Calculated properties

GFN1-xTB (tight binding) gives ordered Si0.375Ge0.625 (P-43m) a polycrystalline transverse sound velocity of 3.084 km/s and a ΘD (elastic) of 357.7 K. SevenNet-0 (machine-learned potential) gives ordered Cd2Sn0.5Si0.5O4 (C2/m) a polycrystalline transverse sound velocity of 2.465 km/s and a ΘD (elastic) of 346.9 K. MACE-MPA-0+D3(BJ) (machine-learned potential) gives In3SbAs2 (Cmc2_1) a polycrystalline transverse sound velocity of 1.849 km/s and a ΘD (elastic) of 197.6 K. PET-OMAD-S (machine-learned potential) gives ordered TiMo0.5W0.5Si4 (C222) a polycrystalline transverse sound velocity of 4.398 km/s and a ΘD (elastic) of 608.0 K. DFT-PBEsol predicts that Sc3InAlN5 (Cm) has a polycrystalline transverse sound velocity of 5.171 km/s and a ΘD (elastic) of 768.6 K. DFT-PBEsol gives ordered Si0.875Ge0.125 (P-43m) a polycrystalline transverse sound velocity of 4.673 km/s and a ΘD (elastic) of 563.6 K. DFT-r2SCAN predicts that Ru3Rh (Pm-3m) has a polycrystalline transverse sound velocity of 4.163 km/s and a ΘD (elastic) of 575.4 K. PET-OMat-S (machine-learned potential) predicts that Co3Au (Pm-3m) has a polycrystalline transverse sound velocity of 2.671 km/s and a ΘD (elastic) of 380.7 K.